Formula & Space group & Method & Energy of formation [eV per atom] \\
\hline
Na2LiMgH5 & Cmc21 & r2SCAN & -0.3 \\
Sc5MgAg3 & P63/mcm & r2SCAN & -0.1 \\
monoclinic At$_{4}$CaLi$_{2}$ & C2/m & r2SCAN+rVV10 & -1.3 \\
tetragonal CuNiScSi$_{2}$ & I-4m2 & r2SCAN & -0.7 \\
orthorhombic CoPd$_{2}$Sc$_{5}$ & Pbam & r2SCAN & -0.5 \\
Sc4ZnGeC2 & P-6m2 & r2SCAN & -0.6 \\
monoclinic Ce$_{2}$Cs$_{3}$LiSe$_{6}$ & C2/m & r2SCAN+rVV10 & -1.7 \\
Ag5ZnSb & P4/mmm & r2SCAN & 0.1 \\
UAmO4 & R-3m & r2SCAN+U & -3.6 \\
tetragonal F$_{5}$Fr$_{3}$OV & I4mm & r2SCAN+U & -3.0 \\
Mn2Y2B2C & C2/m, monoclinic & r2SCAN & -0.4 \\
monoclinic C$_{5}$H$_{7}$NO$_{5}$S & P2$_{1}$/c & r2SCAN+rVV10 & -0.5 \\
triclinic Ca(OH)I·4H$_{2}$O & P-1 & r2SCAN+rVV10 & -1.3 \\
orthorhombic Ca$_{4}$Cu$_{3}$In & Pmm2 & r2SCAN & -0.2 \\
rhombohedral Cl$_{8}$Fr$_{6}$Sn & R-3 & r2SCAN+rVV10 & -2.0 \\
rhombohedral Co$_{3}$Ga$_{3}$Ge & R-3m & r2SCAN & -0.1 \\
tetragonal BaP$_{2}$Pd$_{4}$Sn & P4/mmm & r2SCAN & -0.7 \\
CsCl-type AuMg & - & r2SCAN & -0.6 \\
trigonal Br$_{6}$HfKNa & P-31c & r2SCAN+rVV10 & -1.7 \\
hexagonal AgInLa & P-62m & r2SCAN & -0.5 \\
tetragonal InSc$_{5}$Si$_{2}$ & I4/mcm & r2SCAN & -0.7 \\
orthorhombic Ag$_{3}$Al$_{4}$Zn & Immm & r2SCAN & 0.0 \\
tetragonal Li$_{2}$MnPaSe$_{4}$ & I-4m2 & r2SCAN & -1.4 \\
hexagonal CuNdSi & P6$_{3}$/mmc & r2SCAN & -0.7 \\